Simulation summary

CuAl2 on 6H-SiC(000-1) by r2SCAN with HSE06 band edges (remark: this method failed its lab check) -> electron barrier 2.11 eV, hole barrier 0.80 eV
Ir2Si on Si(111) by r2SCAN with HSE06 band edges (remark: this method failed its lab check) -> electron barrier 0.80 eV, hole barrier 0.31 eV
film of Ti2AlN on SiGe(110) by r2SCAN with HSE06 band edges (remark: this method failed its lab check) -> electron barrier 0.56 eV, hole barrier 0.48 eV
Fm-3m Pt(100) on Cmc21 Ca3Ti2O7(100) by r2SCAN+rVV10 with HSE06 band edges (remark: this method failed a lab check: a barrier's change between two metals on one substrate) -> electron barrier 0.83 eV, hole barrier 3.20 eV
Ta2N(0001) [P-31m] contact on BN(0001) [P63/mmc] by r2SCAN+rVV10 with HSE06 band edges (remark: this method failed a lab check: a barrier's change between two metals on one substrate) -> electron barrier 2.61 eV, hole barrier 2.90 eV
Fm-3m TaC(100) on I41/amd ScPO4(110) by r2SCAN+rVV10 with HSE06 band edges (remark: this method failed a lab check: a barrier's change between two metals on one substrate) -> electron barrier 1.59 eV, hole barrier 5.12 eV
film of NiSb on 6H-SiC(0001) by r2SCAN with HSE06 band edges (remark: this method failed its lab check) -> electron barrier 0.90 eV, hole barrier 2.01 eV
Pm-3m NbIr3(110) on R-3c LaAlO3(10-14) by r2SCAN+rVV10 with HSE06 band edges (remark: this method failed a lab check: a barrier's change between two metals on one substrate) -> electron barrier 1.66 eV, hole barrier 3.58 eV
film of Er3Si5 on Si(001), with P segregated at the interface by r2SCAN with HSE06 band edges (remark: this method failed its lab check; 4f levels left out) -> electron barrier 0.19 eV, hole barrier 0.93 eV
Sb in place of Si at the interface of TiSi(111) on Si(001), 1.12×10¹⁴ per cm² by HSE06 hybrid DFT (remark: an idealized interface; the same calculation in r2SCAN failed its lab check) -> electron barrier 0.38 eV, hole barrier 0.77 eV
film of PdBi2 on 6H-SiC(0001) by r2SCAN with HSE06 band edges (remark: this method failed its lab check) -> electron barrier 1.26 eV, hole barrier 1.65 eV
LaRh2(111) [Fd-3m] contact on MgAl2Se4(0001) [R-3m] by r2SCAN+rVV10 with HSE06 band edges (remark: this method failed a lab check: a barrier's change between two metals on one substrate) -> electron barrier -0.06 eV, hole barrier 2.02 eV
Ag3Sn(100) [Pmmn] contact on Mg2Ge(111) [Fm-3m] by r2SCAN+rVV10 with HSE06 band edges (remark: this method failed a lab check: a barrier's change between two metals on one substrate) -> electron barrier 0.14 eV, hole barrier 0.28 eV
film of ZrGe2 on AlGaN2(0001) by r2SCAN with HSE06 band edges (remark: this method failed its lab check) -> electron barrier 1.58 eV, hole barrier 2.61 eV
ScAl3(110) [Pm-3m] contact on ZnSe(110) [F-43m] by r2SCAN+rVV10 with HSE06 band edges (remark: this method failed a lab check: a barrier's change between two metals on one substrate) -> electron barrier 0.86 eV, hole barrier 1.48 eV
film of Zr5Te4 on SiGe(001) by r2SCAN with HSE06 band edges (remark: this method failed its lab check) -> electron barrier 0.68 eV, hole barrier 0.36 eV